Formula & Space group & Case & Functional & Remark & Result \\
\hline
Ti & P63/mmc & Ir on Ti's site at the top of the slip by 1/3[-12-10] on (10-10) & RPBE on r²SCAN geometries & not checked against measurements; the reference site may not be converged & segregation energy at the site closest to the fault plane (negative = bound) -0.300 eV; segregation energy at the lowest-energy site near the fault (negative = bound) -0.532 eV \\
substitutional Sc on one Al site 2.9 Å below the Al-terminated NiAl(100) surface & - & - & RPBE on rescaled rev-vdW-DF2 geometries & the same calculation in rev-vdW-DF2 missed its lab check on pure metals & E_seg (vs. equivalent site 5.7 Å deep, negative when this site is preferred) -0.25 eV \\